Calculated properties

With transition-state theory on r2SCAN+rVV10 with PBEsol's prefactor, we obtain for an individual Zn adatom at the Rh(111) B-step with triangular microfacets (remark: this method missed its lab check on barriers; the slab's magnetism may be an artefact) an intralayer hop rate per path on the terrace, 25 °C of 1.8e+10 s⁻¹ and an intralayer hop rate per path on the terrace, 100 °C of 4.7e+10 s⁻¹.

With transition-state theory on PBEsol with r2SCAN+rVV10's prefactor, we obtain for a single Al adatom at an A step (with a square microfacet) of Ir(111) (remark: the same calculation in r2SCAN+rVV10 missed its lab check on barriers) an intralayer hop rate per path on the terrace, 25 °C of 4.4e+08 s⁻¹, an intralayer hop rate per path on the terrace, 100 °C of 2.8e+09 s⁻¹, an intralayer hop rate per path on the terrace, 250 °C of 2.4e+10 s⁻¹ and an intralayer hop rate per path on the terrace, 400 °C of 7.6e+10 s⁻¹.